Formula, Case, Method, Remark, Fermi contact term for ¹¹⁵In [MHz], Principal hyperfine parameter Aii of ¹¹⁵In (smallest in magnitude) [MHz], ¹¹⁵In hyperfine coupling tensor principal component (intermediate in magnitude) [MHz], Largest-magnitude principal value of the ¹¹⁵In hyperfine tensor [MHz]
amorphous InGaZnO4 of low density (5.53 g/cm³), "In atom (neighbours O at 2.08, 2.09, 2.17, 2.18 and 2.23 Å; nearest metal Ga at 2.96 Å; 4.73 Å from the defect) at an O vacancy with one H 3.2 Å away (charge 0; as H on metal; the missing O was bonded to 3 In and 1 Ga; the metals nearest to the vacant site are In at 1.9 Å, Zn at 2.1 Å, In at 2.3 Å, Ga at 3.0 Å and Ga at 3.5 Å)", HSE06 on r²SCAN geometries, not checked against measurements; a learned potential made the glass; this method's Ga and In couplings were 30 to 70% too small in two measured radicals; the isotropic part lacks core polarization; this form is never the stable one in HSE06, 126, 123, 124, 130
amorphous 1:4:1 indium-gallium-zinc oxide, "In atom (neighbours O at 2.08, 2.11, 2.12, 2.16 and 2.16 Å; nearest metal Ga at 3.10 Å; 5.75 Å from the defect) at an O vacancy holding one H (charge 0; as H on metal; the missing O was bonded to 1 In, 1 Ga and 1 Zn; nearest metals In at 1.9 Å, Ga at 1.9 Å, Zn at 2.3 Å, Ga at 3.5 Å and Ga at 3.7 Å)", DFT (r2SCAN), not checked against measurements; a learned potential made the glass; it may ionize in a larger cell; this method's Ga and In couplings were 30 to 70% too small in two measured radicals; the isotropic part lacks core polarization; this form is never the stable one in HSE06, 339, 336, 336, 345